DFT results

cobalt(II) chloride, freestanding sheet, ε = +1.5% along the shortest lattice translation, zero transverse strain; PW91; net magnetic moment μ: 1.00 μB per atom
AlB₇N₈ in Cm, no. 8; HSE06@PBE; calculated E_gap: 3.32 eV
cubic perovskite calcium ruthenium trioxide; PBEsol; net magnetic moment μ: 0.31 μB per atom
K2AgCl3 in P-3m1; PBE0; calculated smallest direct gap: 4.648 eV
niobium dioxide in I4₁/amd, no. 141, +3% biaxial strain parallel to (001); r2SCAN; density of states N(E) averaged over approximately E_F ± 0.2 eV: 0.297 states/eV per atom
Ba10InAl10Sn in Pmm2; PBEsol; volume per atom: 31.2 Å3/atom
Zr₃HfS₈ in Pmmm, no. 47; PBEsol; ΔH_f: -1.34 eV/atom
YGa₇P₈ in P3m1, no. 156; PBE; ΔH_f: -0.49 eV/atom
VInSrO₄ in I4mm, no. 107, under 2.5 GPa pressure; r2SCAN (remark: doubtful: the cells may be in different spin or electronic states, so their differences needn't come from the stated change); volume strain ε_V: -2.257 %
MoWS₄, freestanding sheet, +1.6% uniaxial strain along the shortest lattice vector; PBEsol; in-plane lateral strain: -0.358 %
In₂BN₃ in P3m1, no. 156; PBEsol; volume per atom: 12.2 Å3/atom
Sn₄SSe₇ in P3m1, no. 156; PBE+D3(BJ); volume per atom: 23.9 Å3/atom